First-principles data

TASK on r2SCAN geometries predicts that 1.85 at.% Te-substituted Ge (Fd-3m, impurity density 8.1×10²⁰ cm⁻³) (periodic arrangement of neutral dopant atoms, undoped bulk r2SCAN cell dimensions, without spin-orbit coupling, E$_{CBM}$ evaluated at L) (remark: not checked against measurements) has a change in energy on doping of the lowest level arising from the conduction band edge splitting of -0.204 eV, a spectral weight of the lowest level of the split conduction band edge of 85 %, a conduction band edge shift ΔE$_c$ on doping (second-lowest split level) of 0.357 eV and a spectral weight of the second-lowest level of the split conduction band edge of 12 %.
LAK on r2SCAN geometries gives C2/m β-Ga$_2$O$_3$ with 8.33% Nb-for-Ga substitution (3.2×10²¹ dopants per cm³) (ordered array of neutral impurities, 6 nearest-neighbor O, pure host's r2SCAN lattice, local symmetry C$_s$, spin-orbit coupling neglected) (remark: not checked against measurements; dopant states pin the Fermi level, so the carrier count is an estimate) a dopant-induced energy shift of the lowest level arising from conduction-band-edge splitting in the majority-spin channel of -0.043 eV, a spectral weight carried by the lowest component of the split majority-spin conduction band edge of 23 %, an energy shift upon doping of the second-lowest majority-spin level of the split conduction band minimum of 0.293 eV and a spectral weight of the second-lowest level into which the conduction band edge splits (majority spin) of 69 %.